transition-state theory on r²SCAN+rVV10 run on Os adatom on bare AlN(10-10) (remark: this method missed its lab check on barriers; assumes that the spin changes freely along the path; functionals disagree on its spin; the prefactor is assumed, and may be tenfold off) finished: per-path rate constant for hopping in the lowest-barrier direction at 25 °C = 3e+08 s⁻¹, per-path rate constant for hopping in the lowest-barrier direction at 100 °C = 2.2e+09 s⁻¹, per-path rate constant for hopping in the lowest-barrier direction at 250 °C = 2.2e+10 s⁻¹, per-path rate constant for hopping in the lowest-barrier direction at 400 °C = 8.1e+10 s⁻¹